Simulation summary

| formula | space group | functional | E_form [eV atom⁻¹] |
|---|---|---|---|
| ordered W₀.₂₅Mo₀.₇₅S₂ | No. 25 | r2SCAN+D3(BJ) | -1.04 |